Simulation summary

[HSE06 hybrid DFT] Zn4Pt2InAl (P-6m2): compression modulus = 119 GPa
[PET-OMAD-S (machine-learned potential)] Na2PbCl4 (Cmmm): compression modulus = 14 GPa
[HSE12s] CaIr₂SiPb (I4mm): compression modulus = 105 GPa
[Stillinger-Weber (force field)] Hg₂SSe (P3m1): compression modulus = 59 GPa
[HSE06 hybrid DFT] CuAuY₂ (P4/mmm): compression modulus = 79 GPa
[PET-OMat-S+D3(BJ) (machine-learned potential)] CdZn₃Mg₂S₂Se₄ (P1): compression modulus = 59 GPa
[MACE-MPA-0 (machine-learned potential)] Al₂TaTi₅C₄ (P3̄m1): compression modulus = 151 GPa
[PET-OMat-S (machine-learned potential)] Ti4Ga3Si5 (Cm): compression modulus = 115 GPa